First-principles data

hydroxylated wurtzite ZnO(0001) (5.6 bridging OH/nm²), surface Zn atom (bonded to 3 O, and to N of the adsorbate; 1.2 Å below the adsorbate-free surface's top heavy atom; one of 2 alike) beside intact adsorbed SiMe2(NMe2)2, adsorbed at a surface density of 0.92 × 10¹⁴ per cm² / r2SCAN+rVV10 (remark: the slab has an unscreened polarization field; a bond of the surface opens) / d_min(Zn–O): 1.96 Å / largest bond length d(Zn–O): 2.00 Å / d(Zn–N_ads): 2.11 Å